First-principles data

| formula | system | functional | remark | average bond length for the stretching mode [Å] |
|---|---|---|---|---|
| α-cristobalite SiO2(101) surface with 4.9 single silanol groups per nm² | band of the Si-O stretch of O bonded to Hf and Si (mixed with the O-C stretch of CH3 bonded to O; one mode per cell) at the reacting site after the step O-H* + Hf(OMe)4 → O-Hf(OMe)3* + MeOH, cell covering 1.6 square nanometres | GGA-PBEsol | the product may have lower forms | 1.614 |